DFT results

C18H4F4N4Te4 [P-1, no. 2] | HSE06+D3 (remark: doubtful) | electron effective mass m* 2.52 m_e
HfSHCl [R3m] | r2SCAN+D3(BJ) | electron effective mass m* 0.83 m_e
GaAl3Cd2Te8 [C2, no. 5] | DFT (LDA) | electron effective mass m* 0.15 m_e
Pb2Ca2Sb2Se [I4/mmm] | DFT (r2SCAN) | electron effective mass m* 0.46 m_e